DFT results

compound, system, functional, remark, transition-state energy relative to the separated reactants [eV]
hydroxylated m-ZrO2(-111) with 4.5 × 10¹⁴ bridging OH/cm², "reaction BuSH → SBu* + H* (by S-H scission; BuSH = butanethiol), 1.33 nm² cell", ωB97M-V//r2SCAN+rVV10, r2SCAN+rVV10 missed its lab check on barriers, -0.86
amorphous HfO2 with 6.7 OH per nm², "reaction [C6H6N]* + MoCl5 → Cl* + [C6H6N]MoCl4 at a full inhibitor layer of aniline (bound by aniline + OH* → C6H6N* + H2O; 4.2 per nm²), 1.19 nm² cell", r2SCAN+rVV10, "not checked against measurements; from a constrained structure, not a true saddle; one patch of a glass that a learned potential made", 0.04